Computed values

The reaction Ru(PhEt)(Et-chd) → Ru(PhEt)* + Et-chd (Ru(PhEt)(Et-chd) = (1-ethyl-1,4-cyclohexadiene)(ethylbenzene)ruthenium) on β-Si$_{3}$N$_{4}$(0001) with 6.0 × 10¹⁴ cm⁻² OH and 6.0 × 10¹⁴ cm⁻² NH (surface cell area 1.50 nm²) was studied in optB88-vdW//r2SCAN+rVV10 (remark: r2SCAN+rVV10 missed its lab check on barriers; a lower path may exist; from a constrained structure, not a true saddle; the slab has a lower form), where its activation barrier (from the adsorbed state) equals 2.75 eV and its transition-state energy (relative to the separated reactants) equals 1.69 eV. atomic O adsorbed on bare NiSi(010), in the setting Pnma, whose b is the shortest axis (coverage of 0.89 × 10¹⁴ cm⁻²) was studied in rev-vdW-DF2 (remark: may include a relaxation of the slab itself; the thin slab distorts; the surface is metastable, as it has a lower form; a bond of the surface opens), where its shortest bond from adsorbate O to surface Si equals 1.72 Å. Within HSE06, Sr on Hf's site next to interstitial H in monoclinic HfO2 [P21/c] (net spin 1 μB at charge -2 and 0 μB at charge -3) (remark: one charge is never the lowest (negative U); the pair isn't bound at some charges; such values missed their lab check) is found to have a relaxation energy (charge -2, from the geometry of charge -3) of 1.62 eV and a relaxation energy (charge -3, from the geometry of charge -2) of 2.27 eV. the gas-phase reaction CF3C(O)CCOH → OHCCCO + CF3 was studied in CCSD(T)//PBE0-D3(BJ) (remark: not checked against measurements), where its reaction enthalpy at 298 K equals 310.8 kJ/mol. Within DD-PBE0, the O-site F dopant in a-Ga$_{2}$O$_{3}$ (at an O site with original Ga–O bond lengths of 1.81, 1.87 and 1.92 Å) (remark: a learned potential made the glass; not checked against measurements; one site in one model) is found to have a reaction energy of filling the O vacancy (negative if favourable) (from ½F2, charge 0 when empty and +1 when filled, Fermi level at the conduction band minimum) of -3.20 eV and a reaction energy of filling the O vacancy (negative if favourable) (from ½F2, charge +2 when empty and +1 when filled, Fermi level at the conduction band minimum) of -5.36 eV. the reaction in water in which HO$_{2}$⁻ oxidizes the Ge–Si bond of Ge(OSiH$_{3}$)$_{3}$-SiH$_{3}$ (a molecular model of SiGe underneath its native oxide) (3 more waters included explicitly, 1 mol dm⁻³ etchant, oxidation proceeds stepwise) was studied in ωB97M-V/C-PCM//B3LYP-D4 (remark: this method missed its lab check; in ωB97M-V/SMD it lies below a neighboring minimum, so is no barrier from that side), where its Gibbs energy of the third transition state relative to the separated reactants (Ge-Si breaks, 25 °C) equals -20.3 kJ/mol. Within ωB97M-V//r2SCAN+rVV10, GeCl$_{4}$ on trimethylsilylated α-cristobalite SiO$_{2}$(101) (2.4 OSiMe3 and 2.4 OH per nm²) (non-dissociative adsorption, θ = 0.61 nm⁻²) (remark: not checked against measurements; distant slab atoms move, so it may depend on the cell's size; one of several forms of this termination) is found to have an adsorption energy (negative if bound) of -0.45 eV. Within harmonic transition-state theory on RPBE//rev-vdW-DF2, the reaction SiHN(C(CH3)(NCH3))(CH3)* → Me-amd* + SiH* on Rh(111) (Me-amd: N,N'-dimethylacetamidinate) is found to have a log10 of the forward rate constant in s⁻¹ (200 °C) of 11.0, a log10 of the forward rate constant in s⁻¹ (300 °C) of 11.4, a log10 of the forward rate constant in s⁻¹ (400 °C) of 11.6 and a log10 of the backward rate constant in s⁻¹ (300 °C, per site at unit coverages) of 8.2. Within transition-state theory on r2SCAN+rVV10, the reaction HfCp(NMe2)3 → Hf(C5H5)(NMe2)2* + NMe2* (HfCp(NMe2)3 = (cyclopentadienyl)tris(dimethylamido)hafnium) on bare C54-TiSi2(001) (1.57 nm² cell, gas at 10 Pa) (remark: this method missed its lab check on sticking probabilities; a higher saddle may lie on the way; other bonds change too; the slab has a lower form) is found to have a log10 of the reverse rate constant in s⁻¹ (250 °C) of 9.1. Ti on C's site in 4H-SiC [P63mc] (4H polytype, hexagonal (h) C site, charge +2, Ti relaxed off the site, like an interstitial beside a vacancy, no free-carrier scattering, 1e20 defects/cm³, averaged over directions) was studied in r2SCAN + T-matrix and Boltzmann transport (remark: this method missed its lab check on dopants that give free carriers; the defect's scattering is probably a little low), where its lattice thermal conductivity at 200 K equals 269 W/(m K), its lattice thermal conductivity at 400 K equals 115 W/(m K) and its lattice thermal conductivity at 600 K equals 79.4 W/(m K). the aqueous-phase conversion of [TiF$_{5}$(H$_{2}$O)]²⁻ to [TiF$_{6}$]³⁻ by uptake of F⁻ and loss of H$_{2}$O was studied in ωB97M-V/SMD//B3LYP-D4 with no outer waters (remark: this method missed its lab check; the method's mean absolute error on like measurements is 8.1 log units), where its log10 of the binding constant at 25 °C equals 6.4 and its standard Gibbs energy of reaction at 25 °C equals -36.6 kJ/mol. spinel CuRh2S4 [Fd-3m] (r2SCAN structure) was studied in PBEsol, where its mean Fermi velocity equals 1.91 ×10⁵ m/s. Within scalar-relativistic r2SCAN, the He + Mg system (two neutral atoms in free space) (lowest-energy electronic solution found) is found to have an energy of the next electron configuration found above the lowest (0.6 Å apart) of 0.84 eV, an energy of the next electron configuration found above the lowest (0.7 Å apart) of 0.98 eV, an energy of the next electron configuration found above the lowest (0.9 Å apart) of 0.99 eV and an energy of the next electron configuration found above the lowest (1 Å apart) of 0.99 eV. Within rev-vdW-DF2, a bilayer of α-In2Se3 (fourfold side up) on α-In2Se3 (fourfold side down) midway between AbBcA BaCcB and AbBcA CbAaC stacking (notation starts at the bottom, capitals mark anions, subject to a perpendicular field D/ε0, positive when directed upward, structure kept fixed) (remark: not checked against measurements) is found to have an energy relative to AbBcA BaCcB stacking at -2 V/nm of 23.26 meV per unit cell, an energy relative to AbBcA BaCcB stacking at -1 V/nm of 23.60 meV per unit cell, an energy relative to AbBcA BaCcB stacking at -0.4 V/nm of 23.78 meV per unit cell, an energy relative to AbBcA BaCcB stacking at 0 V/nm of 23.88 meV per unit cell, an energy relative to AbBcA BaCcB stacking at 0.4 V/nm of 23.98 meV per unit cell and an energy relative to AbBcA BaCcB stacking at 1 V/nm of 24.11 meV per unit cell. the gas-phase dissociation GaMe2(CF3)⁺ → GaMe2 + CF3⁺ was studied in ωB97M-V//ωB97X-D3(BJ) (remark: not checked against measurements), where its dissociation energy at 0 K equals 3.24 eV. the reaction Ni(cyclo[C(CHCH3)CHCHCHCH])* → Ni* + cyclo[C(CHCH3)CHCHCHCH]* on Al/Ni-terminated NiAl(110) was studied in RPBE//rev-vdW-DF2 (remark: DFT didn't follow the whole path), where its activation barrier from the adsorbed reactant equals 1.69 eV.